Calculated properties

amorphous Al<sub>2</sub>O<sub>3</sub> film surface with an areal OH density of 7.2/nm², reaction O-H* + MoCl5 → O-MoCl4* + HCl at a full inhibitor layer of acetylacetone (enol) (bound by Hacac + OH* → C5H7O2* + H2O; 3.6 per nm²), less one molecule per cell,, 1.11 nm² periodic slab model by optB88-vdW//r2SCAN+rVV10 (remark: not checked against measurements; a product has no bond to the surface, and might desorb; a surface atom is drawn up, over an unknown barrier; one patch of a glass that a learned potential made; the slab has a lower form) => ΔE<sub>r</sub> for forming the adsorbed products from the non-interacting reactants -2.08 eV, E(separated products) − E(separated reactants) -1.66 eV